First-principles data

Compound & Symmetry & System & Method & Remark & Result \\
\hline
(100) tetragonal Al$_2$Zn$_2$Sm surface & I4/mmm & 4.1 Å thin film & DFT (r2SCAN) & not the ground state; doubtful: it includes the strain energy of another functional's geometry & surface energy 1.26 J m⁻² \\
HfTaSe3Te & P3m1 & As substituting for Te, 1 in 4 & HSE06+D3(BJ) & doubtful: it includes the strain energy of another functional's geometry & substitution energy E$_{sub}$ 0.45 eV \\
monoclinic In$_2$CuAgSe$_2$Te$_2$ & C2 & Se$_{\mathrm{i}}^{×}$, pure-element reservoirs, 32-atom supercell & DFT (PBEsol) & - & formation energy E$_f$ 1.10 eV \\
(100) tetragonal TaZrC$_2$ surface & P4/nmm & 8.0 Å thin film & vdW-DF-cx & - & density of electronic states g(E) within roughly 0.2 eV on either side of the Fermi level 0.322 states/eV per atom \\
(110) cubic YKFr$_2$Br$_6$ surface & Fm$\bar{3}$m & 8.2 Å thin film & DFT (r2SCAN) & - & surface energy 0.14 J m⁻² \\
(11$\bar{2}$0) trigonal Cu$_5$NiRu$_2$ surface & P3m1 & 3.9 Å thin film & DFT (PBEsol) & - & workfunction 4.55 eV \\
(11$\bar{2}$0) trigonal HgCdMg$_2$Te$_4$ surface & P3m1 & 6.9 Å thin film & hybrid DFT (HSE06) & - & average nearest-neighbor distance 2.757 Å; z$_{max}$ − z$_{min}$ of the slab's atomic positions 5.027 Å; min. internuclear distance 2.711 Å \\
monoclinic Zn$_4$Cd$_4$S$_7$Te & Pm & Al$_{\mathrm{Zn}}$ (site 1 of 4), substituted fraction x = 1/8 & TM & doubtful: it includes the strain energy of another functional's geometry & substitution energy E$_{sub}$ 0.44 eV \\
orthorhombic Pt$_4$ScMgSi$_2$ & Amm2 & Au$_{\mathrm{Pt}}$ (site 2 of 2), substituted fraction x = 1/12 & DFT (PBEsol) & - & density of electronic states g(E) within roughly 0.4 eV on either side of the Fermi level 0.286 states/eV per atom \\
rhombohedral La$_2$MgGeO$_6$ & R$\bar{3}$ & Ir$_{\mathrm{Mg}}$, substituted fraction x = 1/4 & DFT (PBEsol) & doubtful: it includes the strain energy of another functional's geometry & substitution energy E$_{sub}$ 7.44 eV \\
CaPt3P & I4mm & - & OFR2 & doubtful: it includes the strain energy of another functional's geometry & formation energy per atom -0.86 eV atom⁻¹ \\
(10$\bar{1}$1) rhombohedral CaLi$_4$Sb$_2$ surface & R$\bar{3}$m & 7.9 Å thin film & hybrid DFT (HSE06) & - & average nearest-neighbor distance 2.691 Å; z$_{max}$ − z$_{min}$ of the slab's atomic positions 7.193 Å; min. internuclear distance 2.551 Å \\
tetragonal Ca$_2$Ru$_4$B$_2$SnSi$_3$ & I4mm & - & DFT (PBEsol) & - & volume per atom 15.5 Å³/atom \\
MgZn4 & C2/m & In substituting for Zn (site 1 of 2), 1 in 24 & DFT (PBEsol) & doubtful & density of electronic states g(E) within roughly 0.4 eV on either side of the Fermi level 0.299 states/eV per atom \\
CsSnF2Br & Cm & neutral Li interstitial, 35-atom cell & DFT (r2SCAN) & - & total magnetic moment per cell 1 μB; largest on-site spin moment 0.343 μB \\
(110) monoclinic Pb$_2$Tl$_2$Se$_3$ surface & C2/m & 12.4 Å thin film & GAM & doubtful: it includes the strain energy of another functional's geometry & surface energy 0.15 J m⁻² \\
(0001) rhombohedral Mo$_2$W$_2$Ta surface & R$\bar{3}$m & 13.7 Å thin film & PBEsol+DMFT & - & calculated bandgap 0.00 eV \\
(100) tetragonal InCu$_2$Rh surface & I$\bar{4}$m2 & 5.8 Å thin film & DFT (r2SCAN) & - & workfunction 4.48 eV \\
monoclinic Ga$_4$In$_2$Te$_5$Se & Cm & - & DFT (LDA) & - & calculated bandgap 0.68 eV \\
rhombohedral IrCa$_2$B & R3m & v$_{\mathrm{Ca}}^{×}$ (site 2 of 2), 28-atom simulation cell & DFT (r2SCAN) & - & density of electronic states g(E) within roughly 0.4 eV on either side of the Fermi level 0.548 states/eV per atom \\
cubic SnAuSb & P2$_1$3 & - & DFT (PBEsol) & - & density of electronic states g(E) within roughly 0.4 eV on either side of the Fermi level 0.413 states/eV per atom; Hill shear modulus 23.69 GPa; Hill-averaged Young's modulus 64.88 GPa; C11 138.0 GPa; C12 55.01 GPa; C44 15.98 GPa \\
rock-salt GaN & - & Nb$_{\mathrm{Ga}}$, substituted fraction x = 1/27 & DFT (r2SCAN) & - & lattice parameter along the a axis 4.244 Å; mean dopant-site bond length (CN = 6) 2.142 Å; ΔV$_{atom}$/V$_{atom}$ 1.972 % \\
HfTiMoNi & F-43m & (110) surface, 6.6 Å film & DFT (PBEsol) & - & surface energy 2.38 J m⁻² \\
monoclinic In$_2$Ni$_2$Ca & C2/m & - & PET-OMat-S (machine-learned potential) & - & minimum optical phonon frequency ω$_{min}$ at the Γ point (imaginary modes negative) 108.5 cm⁻¹ \\